compound  symmetry  system  theory  remark  result
Nb1 Pd6 Ta1  P6̄m2, hexagonal  -1% equibiaxial strain in (112̄0)  DFT-HSE06  -  DOS within ~0.2 eV of E_F 0.385 states/eV per atom
In1 La2 Te1  R3̄m, rhombohedral  -  PBEsol+SOC  -  DOS within ~0.2 eV of E_F 0.612 states/eV per atom
La1 Mn1 O6 Sb1  P312, trigonal  at 9 GPa  DFT-r2SCAN  -  net spin moment 0.33 Bohr magnetons per atom
As1 Sb1 Se1 Te2  C2, monoclinic  at 4 GPa  DFT-PBEsol  -  atomic volume 25.0 Å3/atom
Br4 Cs1 F2 Tl1 V1  I4̄m2, tetragonal  -  DFT-HSE06  -  computed electronic band gap 2.61 eV
Ag1 Cu2 F8 Sc1  I4̄, tetragonal  +3.6% equibiaxial strain in (001)  r²SCAN+D3(BJ)-ATM  -  net spin moment 0.17 Bohr magnetons per atom
sodium nickel oxide  P2/c, monoclinic  in the NaMnO₂ lattice  PBEsol+DMFT  -  maximum dynamically screened moment of a d shell in the paramagnetic state 1.019 μB; largest instantaneous d-electron local moment 1.338 μB
Co1 Ga1 S7 Y3  P6₃, hexagonal  -  SevenNet-0 (machine-learned potential)  without LO-TO splitting  maximum zone-center phonon frequency (no LO-TO splitting) 362 1/cm
Fe1 V2  I4/mmm, tetragonal  in the V₂Ru lattice  DFT-r2SCAN  doubtful  bulk modulus B 134 GPa
Cu8 Ga1 Ge2  Immm, orthorhombic  -  DFT-PBEsol  without LO-TO splitting  maximum zone-center phonon frequency (no LO-TO splitting) 256 1/cm
Ga2 Mg1 Mn1 Ru4  P4/mmm, tetragonal  -  r²SCAN+rVV10  doubtful  net spin moment 0.16 Bohr magnetons per atom
Mg2 Pb1 Te4 Zn1  Pm, monoclinic  -  DFT-HSE06  -  onset of the high-absorption region (α ≥ 10/μm) 2.554 eV; reflectance at 589 nm 27.36 %; index of refraction at 589 nm 3.192; imaginary refractive index (589 nm) 0.044; index of refraction at 193 nm 1.807; imaginary refractive index (193 nm) 2.093